Computed values

With GGA-PBEsol, we obtain for the Ti-Zr-Zn compound TiZr2Zn3 [P4/mmm, #123] a density of electronic states g(E) within roughly 0.4 eV on either side of the Fermi level of 0.619 states/eV per atom.
With GGA-PBEsol, we obtain for AgPd [P4/nmm] (4 + 4 superlattice) a density of electronic states g(E) within roughly 0.4 eV on either side of the Fermi level of 0.891 states/eV per atom.
With HSE, we obtain for the Pd-Pt-In compound PdPt2In3 [P-3m1, #164] a density of electronic states g(E) within roughly 0.4 eV on either side of the Fermi level of 0.269 states/eV per atom, a highest Γ-point phonon frequency of the simulation cell of 149.9 cm⁻¹ and a mixing energy relative to PdIn and PtIn in the Pm-3m structure of -20.65 meV/atom.
Calculations on Pb3SiCl2 [C2/m, #12] with r²SCAN yield a density of electronic states g(E) within roughly 0.4 eV on either side of the Fermi level of 0.166 states/eV per atom and a highest Γ-point phonon frequency of the simulation cell of 304.5 cm⁻¹.